{"formula": "Nb7 V1", "sg": "I4/mmm", "xc": "PET-MAD-S 1.6 (machine-learned potential)", "lowest zone-centre optic mode frequency (negative when imaginary) [cm-1]": 96.13}